Computed values

- 3R-ZrCl2, neutral vacant chlorine site: r²SCAN+rVV10 total magnetic moment change ΔM upon vacancy formation 1 μB